crystal	case	theory	remark	result
a-In-Ga-O (cation ratio In:Ga = 1:5)	Ga atom (bonded to 4 O; 3.26 Å from the defect) at an O vacancy (charge 0; the missing O was bonded to 3 Ga; nearest metals Ga at 1.4 Å, Ga at 1.7 Å, Ga at 2.8 Å, Ga at 3.1 Å and Ga at 3.3 Å)	LAK on r2SCAN geometries	such values missed their lab check; a learned potential made the glass; includes a lasting rearrangement of the glass; the sign means little, as η is near 1	C_Q (e²qQ/h) of ⁷¹Ga 18.9 MHz
a-Ga-Zn-O (cation ratio Ga:Zn = 5:1)	Ga atom (bonded to 5 O; 3.36 Å from the defect) at an O vacancy holding one H (charge -1; as H on metal; the missing O was bonded to 3 Ga and 1 Zn; nearest metals Ga at 1.6 Å, Ga at 1.7 Å, Ga at 2.3 Å, Zn at 2.6 Å and Ga at 3.4 Å)	r²SCAN	such values missed their lab check; a learned potential made the glass; metals trap two of the electrons	C_Q (e²qQ/h) of ⁷¹Ga -10.8 MHz; asymmetry parameter of the nuclear quadrupole interaction 0.32